Computed values

compound; case; functional; remark; result
amorphous HfO2 with 6.7 F per nm²; "reaction [C4H9S]* + MoO2Cl2 → Cl* + [C4H9S]MoO2Cl at a full inhibitor layer of butanethiol (bound by BuSH + F* → C4H9S* + HF; 4.2 per nm²), less one molecule per cell,, 1.19 nm² cell, gas at 10 Pa"; transition-state theory on optB88-vdW//r2SCAN+rVV10; "not checked against measurements; from a constrained structure, not a true saddle; one patch of a glass that a learned potential made; the slab has a lower form; the true top may be higher; with estimated vibrations"; "Arrhenius activation energy of the reaction from the adsorbed state at 400 °C 0.73 eV; log10 of the first-order rate constant for reaction of the adsorbed species, in s⁻¹, at 400 °C 7.8; log10 of the fraction of impinging molecules that react at 400 °C -2.8"
bare Ru(0001) surface; "reaction [C2H5O]* + RuCp2 → C5H5* + [C2H5O]Ru(C5H5) (RuCp2 = bis(cyclopentadienyl)ruthenium) at a full inhibitor layer of ethanol (bound by EtOH → C2H5O* + ½ H2; 5.7 per nm²), 1.57 nm² cell, gas at 10 Pa"; transition-state theory on optB88-vdW//r2SCAN+rVV10; "not checked against measurements; a lower path may exist; from a constrained structure, not a true saddle; with estimated vibrations"; log10 of the first-order rate constant for reaction of the adsorbed species, in s⁻¹, at 250 °C -20.7
bare W(110); "reaction Si(OH)(OtBu)3 → Si(OtBu)3* + OH* (Si(OH)(OtBu)3 = tris(tert-butoxy)(hydroxy)silane) at a full inhibitor layer of (dimethylamino)trimethylsilane (bound by SiMe3(NMe2) → SiC5H14N* + ½ H2; 2.0 per nm²), less one molecule per cell,, 1.48 nm² cell"; optB88-vdW//r2SCAN+rVV10; not checked against measurements; "TS energy relative to separated reactants -0.04 eV; reaction barrier from the adsorbed state 1.63 eV; shift of the transition-state energy by the inhibitor, inhibited less uninhibited surface, each at its best site 1.54 eV; reaction energy to the adsorbed products, relative to the separated reactants -1.07 eV"
TiN(111) surface with a full O monolayer at bulk-continuation N sites, one in three O present as O-H; "reaction Ru(PhEt)(Et-chd) → Ru(PhEt)* + Et-chd (with further changes of bonds; Ru(PhEt)(Et-chd) = (1-ethyl-1,4-cyclohexadiene)(ethylbenzene)ruthenium), 0.93 nm² cell"; rev-vdW-DF2//r2SCAN+rVV10; "not checked against measurements; other bonds change too"; E(separated products) − E(separated reactants) 0.50 eV
methylated amorphous SiO2 (a model of SiOCH), with 2.8 Si-CH3 and 1.4 OH per nm², carrying the product of O-H* + MoCp2H2 → O-MoH2(C5H5)* + CpH; reaction MoH2(C5H5)* + H2 → MoH3(C5H5)* + H* (with that H on an atom that held the fragment), 1.45 nm² cell; r2SCAN+rVV10; "one patch of a glass that a learned potential made; the slab may have a lower form"; "r(H–O) for the bond formed, product structure 0.96 Å; r(Mo–H) for the bond formed, product structure 1.75 Å"
pristine cubic TaN(100), distorted; "reaction Ta(NMe2)5 → Ta(NMe2)4* + NMe2* (Ta(NMe2)5 = pentakis(dimethylamido)tantalum) at a full inhibitor layer of aniline (bound by aniline → C6H6N* + ½ H2; 3.9 per nm²), less one molecule per cell,, 1.54 nm² cell, gas at 10 Pa"; transition-state theory on r2SCAN+rVV10; "not checked against measurements; a product has no bond to the surface, and might desorb; from a constrained structure, not a true saddle; its electronic state is in doubt; the ideal slab's distortion is peculiar to this cell; with estimated vibrations"; "log10 of the net rate per site in s⁻¹ at 150 °C, ignoring competing reactions -20.2; log10 of the net rate per site in s⁻¹ at 250 °C, ignoring competing reactions -17.4; log10 of the net rate per site in s⁻¹ at 350 °C, ignoring competing reactions -15.8"
disordered RuO2 layer on Ru(0001), with 3.8 OH per nm² (a model of ruthenium's native oxide), carrying the product of O-H* + MoO2Br2 → O-MoO2Br* + HBr; reaction MoO2Br* + H2 → MoHOBr(OH)*, 1.57 nm² cell; RPBE//r2SCAN+rVV10; "not checked against measurements; its electronic state is in doubt; one patch of a glass that a learned potential made"; "reaction barrier from the adsorbed state 1.29 eV; TS energy relative to separated reactants 1.30 eV; reaction energy to the adsorbed products, relative to the separated reactants 0.42 eV"
a-Al2O3 with an OH site density of 7.2 sites/nm²; "reaction O-H* + WOCl4 → O-WOCl3* + HCl at a full inhibitor layer of (dimethylamino)trimethylsilane (bound by SiMe3(NMe2) + H* → SiC3H9* + C2H7N; 2.7 per nm²), less one molecule per cell,, 1.11 nm² cell"; optB88-vdW//r2SCAN+rVV10; "not checked against measurements; one patch of a glass that a learned potential made; the slab has a lower form"; "TS energy relative to separated reactants -0.90 eV; reaction barrier from the adsorbed state 0.55 eV; shift of the transition-state energy by the inhibitor, inhibited less uninhibited surface, each at its best site 0.40 eV; reaction energy to the adsorbed products, relative to the separated reactants -1.61 eV; E(separated products) − E(separated reactants) -1.34 eV"
Si0.5Ge0.5(100) whose mixed Si-Ge dimers bear OH on Si and H on Ge, on alternating sides of the row; reaction Ge-H* + MoO2Cl2 → Ge-MoO2Cl* + HCl, 1.22 nm² cell, gas at 10 Pa; transition-state theory on r2SCAN+rVV10; "this method missed its lab check on sticking probabilities; a lower path may exist; a lower, reacted state exists; one random arrangement of the alloy; other bonds change too; with estimated vibrations"; "log10 of the net rate per site in s⁻¹ at 150 °C, ignoring competing reactions -3.1; log10 of the net rate per site in s⁻¹ at 250 °C, ignoring competing reactions -2.7; log10 of the net rate per site in s⁻¹ at 350 °C, ignoring competing reactions -2.4; log10 of the net rate per site in s⁻¹ at 450 °C, ignoring competing reactions -2.2"
Co(0001) precovered with one monolayer of H in threefold fcc hollows; bis(ethylcyclopentadienyl)ruthenium adsorbed, 0.84 nm² cell, gas at 10 Pa; transition-state theory on r2SCAN+rVV10; "not checked against measurements; another reaction may be faster; crowded by its periodic images"; log10 θeq of the intact molecule at 250 °C, neglecting reactions -4.5
Si3N4 (amorphous, 4.3 F and 4.3 NH per nm² of surface); reaction N-H* + Hf(OtBu)4 → N-Hf(OtBu)3* + tBuOH (Hf(OtBu)4 = tetrakis(tert-butoxo)hafnium), 1.16 nm² cell, gas at 10 Pa; transition-state theory on r2SCAN+rVV10; "not checked against measurements; its edge-sharing tetrahedra may be unusually reactive; one patch of a glass that a learned potential made; the slab has a lower form"; "Ea for desorption of the gaseous product (Arrhenius, 250 °C) 0.68 eV; log10 A (s⁻¹) for desorption of the gaseous product at 250 °C 17.9; decadic logarithm of the rate constant for release of the gaseous product from the surface in s⁻¹ at 250 °C 11.4"
bare Mo(110) surface; "H2 adsorbed on a full inhibitor layer of HCOOH (bound by HCOOH → CHO2* + ½ H2; 7.2 per nm²), 1.54 nm² cell, gas at 10 Pa"; transition-state theory on rev-vdW-DF2//r2SCAN+rVV10; r2SCAN+rVV10 missed its lab check on layers' densities and losses; log10 θeq of the intact molecule at 250 °C, neglecting reactions -7.8
bare Cu(111) surface; "reaction [C6H5S]* + Ru(tmm)(CO)3 → [C6H5S]Ru(tmm)(CO)2* + CO (Ru(tmm)(CO)3 = tricarbonyl(trimethylenemethane)ruthenium) at a full inhibitor layer of benzenethiol (bound by PhSH → C6H5S* + ½ H2; 5.4 per nm²), 1.48 nm² cell, gas at 10 Pa"; transition-state theory on r2SCAN+rVV10; "not checked against measurements; from a constrained structure, not a true saddle; the final products' energy is unknown; with estimated vibrations"; "log10 of the net rate per site in s⁻¹ at 150 °C, ignoring competing reactions -110.9; log10 of the net rate per site in s⁻¹ at 250 °C, ignoring competing reactions -89.9; log10 of the net rate per site in s⁻¹ at 350 °C, ignoring competing reactions -75.6"
bare Rh(111) surface; "reaction [C5H14NSi]* + Ru(EtCp)2 → EtCp* + [C5H14NSi]Ru(EtCp)* (Ru(EtCp)2 = bis(ethylcyclopentadienyl)ruthenium) at a full inhibitor layer of (dimethylamino)trimethylsilane (bound by SiMe3(NMe2) → SiC5H14N* + ½ H2; 2.0 per nm²), 0.99 nm² cell, gas at 10 Pa"; transition-state theory on r2SCAN+rVV10; "not checked against measurements; crowded by its periodic images; from a constrained structure, not a true saddle; r2SCAN+rVV10's magnetism here may be an artefact; with estimated vibrations"; "lg(A/s⁻¹) for the forward reaction of the adsorbed reactant, T = 250 °C 13.0; log10 of the first-order rate constant for reaction of the adsorbed species, in s⁻¹, at 250 °C -45.1"
amorphous WO3, OH coverage 4.1 nm⁻² (native WOx model); "reaction Ru(chd)(CO)3 → C9H7O3Ru* + H* (by C-H scission; Ru(chd)(CO)3 = tricarbonyl(1,3-cyclohexadiene)ruthenium), 1.46 nm² cell, gas at 10 Pa"; transition-state theory on rev-vdW-DF2//r2SCAN+rVV10; "this method missed its lab check on sticking probabilities; a higher saddle may lie on the way; an unconfirmed saddle; an upper limit; one patch of a glass that a learned potential made; with estimated vibrations"; log10 of the first-order rate constant for reaction of the adsorbed species, in s⁻¹, at 250 °C -7.2